First-principles data

With DFT-r2SCAN, we obtain for hcp-Ru STGB (20-21)[1-210] with Zn solute (lowest-energy site, one solute atom per 0.72 nm²) a shortest Zn-Ru distance from the solute of 2.69 Å, a Bader charge of the Zn solute of 0.33 e and a Voronoi volume of the Zn solute of 15.1 Å³.